amorphous SiO2 slab bearing 4.1 OH per square nanometer of surface, band of the Si-O stretch of OH bonded to Si (the lower in wavenumber of 2 such; one mode per cell) at the reacting site before the step O-H* + O-Ru(EtCp)* → (O)2Ru* + EtCpH (earlier: Ru(EtCp)(dmpd) binds at O-H and loses dmpd as Hdmpd; dmpd = 2,4-dimethylpentadienyl), 1.5 nm² cell by r2SCAN+rVV10 (remark: not checked against measurements; one small patch, and a learned potential made the glass) → integrated IR absorption intensity per cell, polarised along the surface normal 16 km/mol